Calculated properties

| formula | symmetry | case | method | remark | result |
|---|---|---|---|---|---|
| product complex of the gas-phase ligand exchange Rh(acac)(cod) + AlCl3 → Rh(cod)Cl + Al(acac)Cl2 | - | singlet; acac: acetylacetonate, cod: 1,5-cyclooctadiene | ωB97X-D3(BJ) | - | Al-O bond distance (bond that forms during the reaction) 1.82 angstrom; Mayer bond index of the Al-O bond that the reaction creates 1.49 |
| Ni(CO)$_{4}$* dissociation to Ni(CO)$_{3}$* and CO* on Si-precovered, Si-terminated NiSi$_{2}$(111) (15.6 added atoms/nm²) | - | 1.15 nm² cell | RPBE//rev-vdW-DF2 | the reactant is unbound in this method, so this means little | E$_{a}$ from the adsorbed reactant 1.08 eV |
| wet-etch step in which H$_{3}$PO$_{4}$ in water breaks the W-O bond of the WO$_{3}$ cluster model WO$_{2}$(OH)-OWO$_{2}$OH | - | 3 further explicit waters, etchant at 1 mol/L, a path on which the metal first binds the new group | r²SCAN-D4/SMD//B3LYP-D4 | this method missed its lab check; the metal has fewer neighbors than in many solids, so may react far more easily than its film; the metal may hold too few waters; ωB97M-V's barriers on metals are below measured ones; forms with a further bridge, which can be much lower, were left out | largest free energy barrier at 25 °C measured from the reactants or any preceding minimum 48.9 kJ mol⁻¹; log10 of the pseudo-first-order Eyring rate constant per bond in s⁻¹ at 25 °C and 1 mol/L etchant 4.2 |
| amorphous InGaZnO4 with 6.9 OH per nm² | - | band of the Ti-O stretch of OH bonded to Ga and Ti (mixed with the Ga-O stretch of O bonded to Ga and Ti; one mode per cell) at the reacting site after the step O-H* + TiCl4 → O-TiCl3* + HCl, 1.2 nm² cell | r²SCAN+rVV10 | such values missed their lab check in r2SCAN+rVV10; one small patch, and a learned potential made the glass; the product may have lower forms | ν̃_harm 506 cm⁻¹ |
| amorphous In-Ga-Zn oxide (In:Ga:Zn = 1:4:1) | - | O atom (bonded to 3 Ga; 3.96 Å from the defect) at interstitial H (charge +1; as a hydroxyl; nearest metals Zn at 2.5 Å, Ga at 2.6 Å, In at 2.6 Å, Ga at 2.8 Å and Ga at 2.8 Å) | HSE06 on r²SCAN geometries | such values missed their lab check; a learned potential made the glass; includes a lasting rearrangement of the glass | ¹⁷O quadrupolar coupling constant C_Q 5.32 MHz |
| CoSi$_{2}$(111) (Si-terminated)/3C-SiC(111) (Si-terminated) CSL interface with Cl in place of Co | - | one solute atom per 1.10 nm², matched at 9:13 surface cells, rotated by 13.9°, SiC strained by 1.5% and 1.5% | DFT-r2SCAN | not checked against measurements; an idealized interface, with no sites tried inside the SiC; a lower, rearranged form isn't counted | E$_{seg}$,min (from a substitutional site in bulk CoSi$_{2}$, negative if bound) -0.68 eV |
| Si | Fd-3m | interstitial Ni at the perfect 60° dislocation, Burgers vector 1/2⟨110⟩, line along ⟨110⟩, glide plane (111), core structure: glide set, with a 5/7 ring and its core atoms paired along the line, one defect per 15.4 Å of line | HSE06 on r²SCAN geometries | the same calculation in r2SCAN missed its lab check | E$_{b}$ to the dislocation (q = 0, E$_{b}$ > 0 attractive) 0.40 eV |
| reactant complex of the gas-phase protolysis MoH2(EtCp)2 + HI → MoH2(EtCp)I + EtCpH | - | singlet; EtCpH: 1-ethylcyclopentadiene | ωB97X-D3(BJ) | - | H-C bond distance (bond that forms during the reaction) 2.76 angstrom; Mayer bond index of the H-C bond that the reaction creates 0.00 |
| baddeleyite-type hafnium oxide | - | nearest-neighbor Ti$_{\mathrm{Hf}}$–Li$_{\mathrm{i}}$ pair, charge -1, spin 1, about C1 symmetry, nucleus: O with 3 Hf at 2.09 to 2.21 Å and 1 Ti at 2.16 Å, 2.16 Å from the atom with the most spin | DD-PBE0 on HSE06 geometries | - | isotropic ¹⁷O hyperfine constant A$_{iso}$ 1.06 MHz; electron–nuclear dipolar coupling constant T for ¹⁷O (A∥ = A$_{iso}$ + 2T) -1.65 MHz; ¹⁷O quadrupolar coupling constant C$_{Q}$ 0.38 MHz; spin density integrated over the atom's Voronoi cell 0.054 electrons |
| carbon solute at the Σ3[1$\bar{1}$0](112) symmetrical tilt grain boundary in body-centered cubic tantalum | - | one solute atom per 0.80 nm² | DFT-r2SCAN | not checked against measurements; the host has moments that may be an artifact | solute energy at the most stable free-surface site on either side of the fracture, relative to interstitial solution in bulk Ta (negative = segregates) -0.15 eV |
| amorphous oxide with a metal composition of In:Ga:Zn = 1:1:4 | - | In atom (bonded to 6 O; to 5 O without the defect; 3.49 Å from the defect) at interstitial H (charge -1; as a hydroxyl; nearest metals Zn at 2.3 Å, Zn at 2.5 Å, Zn at 2.5 Å, Zn at 2.6 Å and Zn at 2.9 Å) | LAK on r²SCAN geometries | such values missed their lab check, which had only other elements; a learned potential made the glass; metals trap two of the electrons, and in HSE06 such forms are almost never as stable as charge +1; includes a lasting rearrangement of the glass | nuclear quadrupole interaction constant C_Q(¹¹⁵In) 79 MHz |
| amorphous indium hafnium zinc oxide (In:Hf:Zn = 3:1:2 in atomic ratio) with interstitial hydrogen | - | mean over samples, Fermi level at the conduction band minimum, against ½H2 | DD-PBE0 | a learned potential made the glass; the activation energy is too high, to judge by measurements on In-Ga-Zn oxides | combined formation (lowest) and long-range migration energy, E$_{f}$ + E$_{b}$, in the +1 charge state 0.75 eV |
| Sr/1H-MoSe$_{2}$ free-standing monolayer with one Se2 double vacancy, both Se atoms of a column removed (one Sr atom) | - | - | HSE06+rVV10 on r²SCAN+rVV10 geometries | the same calculation in r2SCAN+rVV10 missed its lab check | binding strength at the deepest site, measured from the isolated atom (positive if bound) 3.75 eV; transition-state energy relative to the isolated atom, for passage through the sheet -0.88 eV; energy of the lowest-energy site referenced to the adatom on the pristine sheet -2.45 eV; ΔE$_{TS}$ for passing through the sheet (ref. adatom on pristine sheet) 0.43 eV |
| loss of the hmds ligand from gas-phase SiF$_{3}$(hmds) to give SiF$_{3}$ | - | hmds: bis(trimethylsilyl)amido | ωB97M-V//ωB97X-D3(BJ) | not checked against measurements | D_0 5.45 eV |
| 4H-SiC(0001), with one OH on each top Si atom | - | ordered monolayer of the aminosilane C12H29NSi (O-H* + R-SiMe2(NMe2) → O-SiMe2R* + HNMe2, R = octyl), 3.05 molecules per nm², 1 per cell | rev-vdW-DF2 | on the hexagonally stacked one of this polytype's two terraces | number of gauche defects in the chains 0 per cell; average number of molecule–surface bonds 1 per molecule; distance from the adsorbed molecule's Si to the surface O it is bonded to 1.68 angstrom |
| amorphous oxide with a metal composition of In:Ga:Zn = 10:1:1 | - | In atom (bonded to 6 O; 3.37 Å from the defect) at an O vacancy holding one H (charge +1; as H on metal; the missing O was bonded to 4 In; nearest metals In at 2.1 Å, In at 2.1 Å, In at 2.5 Å, In at 2.9 Å and Zn at 3.7 Å) | LAK on r²SCAN geometries | such values missed their lab check, which had only other elements; a learned potential made the glass | nuclear quadrupole interaction constant C_Q(¹¹⁵In) -202 MHz |
| Rh(cod)Cp adsorbed on Rh(211) precovered with 7.3 CO per nm² | - | 1.78 nm² cell, cod: 1,5-cyclooctadiene | r²SCAN+rVV10//rev-vdW-DF2 | the same calculation in rev-vdW-DF2 missed its lab check on clean surfaces; the slab's lower magnetic state isn't used | formation energy (against Rh(cod)Cp(g)) -2.58 eV; adsorption energy relative to that on the clean surface (positive = destabilized) 1.19 eV |
| amorphous oxide with a metal composition of In:Ga:Zn = 1:2:1 | - | O atom (neighbours Ga at 1.85 Å (which has 4 O), Ga at 1.86 Å (4 O), Zn at 2.00 Å (4 O); 3.36 Å from the defect) at an O vacancy (charge +2; the missing O was bonded to 2 Ga and 1 Zn; nearest metals Zn at 2.1 Å, Ga at 2.3 Å, Ga at 2.9 Å, Ga at 3.0 Å and Zn at 3.7 Å) | r²SCAN with a full core hole | such values missed their lab check; a learned potential made the glass | change in oxygen K-edge X-ray absorption onset energy from that of the same atom without the defect -0.19 eV; O K-edge XANES centroid shift (same atom, with defect minus without) 0.42 eV |
| hydroxylated rutile SnO$_{2}$(110) with 4.7 terminal and 4.7 bridging OH groups per nm² | - | reaction OH* + H2O2 → OOH* + H2O (surface group's replacement), 1.29 nm² cell | HSE06-D3(BJ)//r²SCAN+rVV10 | not checked against measurements; sensitive to the slab's thickness | precursor-state adsorption energy before reaction (negative = bound) -0.61 eV; reaction energy from separated reactants to separated products 0.20 eV; reaction energy at the most stable site found, from separated reactants to separated products -0.19 eV; product-complex energy relative to the separated reactants (products adsorbed, not yet desorbed) -0.49 eV; E$_{des}$ (product) 0.69 eV |
| cubic yttrium oxide | Ia$\bar{3}$ | nearest-neighbor Ca$_{\mathrm{Y}}$–N$_{\mathrm{O}}$ pair, charge -1, spin 1/2, on the Y site with 6 O at a mean 2.28 Å, about C1 symmetry, nucleus: O with 3 Y at 2.23 to 2.29 Å and 1 Ca at 2.31 Å, 3.03 Å from the atom with the most spin | PBEsol on HSE06 geometries | - | isotropic ¹⁷O hyperfine constant A$_{iso}$ -3.39 MHz; electron–nuclear dipolar coupling constant T for ¹⁷O (A∥ = A$_{iso}$ + 2T) -4.19 MHz; ¹⁷O quadrupolar coupling constant C$_{Q}$ -0.34 MHz; spin density integrated over the atom's Voronoi cell 0.026 electrons |
| amorphous oxide with a metal composition of In:Ga:Zn = 1:3:2 | - | H atom (neighbours Zn at 1.58 Å (which has 2 O), Ga at 1.83 Å (4 O); nearest O at 2.31 and 2.37 Å) at an O vacancy with one H 2.6 Å away (charge -1; as H on metal; the missing O was bonded to 1 Ga and 3 Zn; the metals nearest to the vacant site are Ga at 1.5 Å, Zn at 1.7 Å, Zn at 1.8 Å, Zn at 3.0 Å and Ga at 3.3 Å) | LAK on r²SCAN geometries | such values missed their lab check, which had only other elements; a learned potential made the glass; metals trap two of the electrons, and in HSE06 such forms are almost never as stable as charge +1 | ²H quadrupolar coupling constant (C_Q) 0.080 MHz; EFG asymmetry parameter η 0.18 |
| a-InGaO (In:Ga = 1:1) | - | O atom (bonded to 4 In; 3.26 Å from the defect) at interstitial H (charge -1; as H on metal; nearest metals In at 1.8 Å, In at 2.1 Å, In at 3.1 Å, Ga at 3.3 Å and Ga at 3.3 Å) | DFT-r2SCAN | not checked against measurements; a learned potential made the glass; usually not the lowest form at this charge; includes a lasting rearrangement of the glass; without the cell's charged background, about 0.2 eV higher per unit of positive charge; with the core hole its sign may differ | ΔE$_{B}$(O 1s, initial state) with respect to the pristine-film O average 0.13 eV; O 1s binding energy shift in the initial-state approximation, relative to the same atom without the defect -0.03 eV |
| subsurface interstitial C under the Si/Ti-terminated Ti5Si3(0001) surface | - | 2.1 C atoms/nm², most stable site up to 2.15 Å deep | BEEF-vdW on rescaled rev-vdW-DF2 geometries | the same calculation in rev-vdW-DF2 missed its lab check on pure metals | E$_{abs}$ (C reference: CH$_{4}$(g) − 2 H$_{2}$(g), exothermic if < 0) -1.12 eV; ΔE relative to on-surface C -2.18 eV |
| a-InZnO (In:Zn = 2:1) | - | O atom (bonded to 4 In; 3.44 Å from the defect) at an O vacancy holding one H (charge -1; as H on metal; the missing O was bonded to 3 In; nearest metals In at 1.9 Å, In at 2.0 Å, In at 2.7 Å, Zn at 3.0 Å and Zn at 3.1 Å) | HSE06 on r²SCAN geometries | such values missed their lab check; a learned potential made the glass; it may ionize in a larger cell; metals trap two of the electrons, and in HSE06 such forms are almost never as stable as charge +1 | ¹⁷O quadrupolar coupling constant C_Q -1.69 MHz |
| reaction CpIn(g) + PH$_{3}$(g) → In(PH$_{2}$)(g) + C5H6(g) | - | - | transition-state theory with Eckart tunneling on PBE0-D3(BJ)//ωB97X-D3(BJ) | the same calculation in ωB97M-V missed its lab check on rates | common logarithm of the high-pressure limiting rate coefficient in cm³ molecule⁻¹ s⁻¹ at 100 °C -27.6; common logarithm of the high-pressure limiting rate coefficient in cm³ molecule⁻¹ s⁻¹ at 200 °C -24.5; common logarithm of the high-pressure limiting rate coefficient in cm³ molecule⁻¹ s⁻¹ at 300 °C -22.4; common logarithm of the high-pressure limiting rate coefficient in cm³ molecule⁻¹ s⁻¹ at 400 °C -20.9 |
| Al$_{2}$Te$_{3}$ monolayer in the α-In$_{2}$Se$_{3}$ structural family | - | in a form that is polar, but stacked as AbBaC, on the polar form's lattice | DFT (LDA) | not checked against measurements; the gap closes away from the polar form, so it's sensitive to the k-mesh | total energy referenced to the polar state 7.26 meV per 5-atom cell |
| GaAl3P4 | P-43m | interstitial K, an ordered alloy, with the pure elements as reservoirs | DFT-HSE06 | a lower state may be missing; not checked against measurements | defect formation energy E^f for a mid-gap Fermi level 3.54 eV; preferred defect charge q with the electron chemical potential at mid-gap 1 e; ΔE$_{f}$(q = +1) with the Fermi energy at the VBM 2.39 eV |
| gaseous MoCl4(NH2) | - | name: amidotetrachloromolybdenum | binary-encounter-Bethe (BEB) theory on G0W0 levels//ωB97X-D3(BJ) | not checked against measurements | total electron-impact ionization cross section at 70 eV 21.6 Å²; total electron-impact ionization cross section at 100 eV 20.7 Å²; total electron-impact ionization cross section at 200 eV 16.1 Å²; total electron-impact ionization cross section at 500 eV 9.32 Å²; total electron-impact ionization cross section at 1000 eV 5.61 Å² |
| F- and NH-terminated amorphous Si$_{3}$N$_{4}$ (4.3 and 4.3 per nm², respectively) | - | O atom (in C2H3O2; bonded to C; accepting an H bond from N) of reacted acetic acid (split into C2H3O2 (on Si) and H (on N)), coverage 0.86 per nm² | HSE06 ΔSCF on r²SCAN+rVV10 geometries | not checked against measurements; one small patch, and a learned potential made the glass; the surface is metastable, as it has a lower form; other products may be lower | O 1s XPS chemical shift referenced to the O atom bonded to C in the free AcOH molecule -1.13 eV |
| hexagonal rhenium | P6$_{3}$/mmc | freestanding nanowire (growth direction [0001], diameter 0.74 nm), 13 atoms per repeat | RPBE on rescaled r²SCAN geometries | not checked against measurements | energy per atom relative to the bulk crystal at 0 K 1.535 eV/atom; excess energy per unit nominal surface area at 0 K 3.04 J m⁻² |
| cubic diamond (carbon) | - | nearest-neighbor Be$_{\mathrm{C}}$–N$_{\mathrm{C}}$ pair, charge 0, spin 1/2, about Cs symmetry, nucleus: C with 3 C at 1.50 to 1.53 Å and 1 Be at 1.64 Å, 2.7 Å from the atom with the most spin, mean of 2 alike | r²SCAN on HSE06 geometries | - | spin density integrated over the atom's Voronoi cell 0.065 electrons |
| bulk solid phase of CuCl | F-43m | etch reaction CuCl(s) + Hhfac(g) → Cu(hfac)(g) + HCl(g) | r²SCAN+rVV10 | - | overall reaction energy, normalized per atom removed 2.52 eV |